r2SCAN gives SrCa2In2As4 (space group P-1) (P-1 order) (remark: doubtful: it includes the strain energy of another functional's geometry) an energy relative to the C2/m order of -1.723 meV/atom.
HSE06 predicts that triclinic Mg₂ZnCdO₄ (space group P-1, triclinic) (remark: doubtful: it includes the strain energy of another functional's geometry) has an energy relative to the C2/m order of 4.396 meV/atom.
PBEsol gives PbSnTe2 (space group P2/m) an energy relative to the C2/m order of 2.905 meV/atom.
HSE12s predicts that monoclinic SnGe₃P₄ (space group Pm, monoclinic) (remark: doubtful: it includes the strain energy of another functional's geometry) has an energy relative to the C2/m order of 5.143 meV/atom.